Simulation summary

Cs4BeSb2 (R-3m) by GGA-PBEsol → elastic Debye temperature 103.1 K
Ti3SnO8 (P-43m) by HSE12s+SOC → lowest optical phonon at the zone centre (negative if imaginary) -219.6 cm⁻¹
Fr2Na6Te3Se (Fmm2) by PET-MAD-S 1.6 (machine-learned potential) (remark: without LO-TO splitting) → highest zone-center phonon frequency 201 cm-1
CdCaC$_{4}$N$_{4}$S$_{4}$ (C2) by r²SCAN → lowest optical phonon at the zone centre (negative if imaginary) 61.91 cm⁻¹
HfZr3Ga2 (Fmm2) by GGA-PBEsol → phonon-limited resistivity at 300 K 37 μΩ cm
TaNbAl (I4mm) by PET-OMat-S (machine-learned potential) (remark: without LO-TO splitting) → highest zone-center phonon frequency 307 cm-1
In$_{4}$BAs$_{2}$PSb$_{2}$ (Cm), -2.4% biaxial strain in the (001) plane by GGA-PBEsol (remark: without LO-TO splitting) → highest zone-center phonon frequency 584 cm-1
Mo$_{2}$W (P$\bar{1}$), +1.5% biaxial strain in the (010) plane by GGA-PBEsol → volume 16 Å³/atom